Computed values

crystal	system	theory	remark	segregation energy relative to a substitutional site in bulk Rh (negative = favorable segregation) [eV]
Ru at the Σ11 (113)[1-10] symmetric tilt grain boundary of fcc Rh	Rh-site substitution at the site of greatest compression, GB area per solute 0.84 nm²	DFT (r2SCAN)	this method missed its lab check	-0.01